First-principles data

| compound | space group | functional | remark | result |
|---|---|---|---|---|
| KTe | P63/mmc | DFT-PBEsol | without LO-TO splitting | ω_max(Γ) 171 1/cm |
| tetragonal HfPt₂Zr₃ | P4mm, #99 | PET-OMAD-S (machine-learned potential) | - | lowest zone-centre optic mode frequency (negative when imaginary) 70.65 1/cm |